Task: estimate the HSE06 result for the (110) surface plane of Th-Pd-Sn compound ThPdSn (F-43m) (film 14.2 angstroms in thickness).
Answer: computed smallest valence-to-conduction band gap at the same k-point 0.374 eV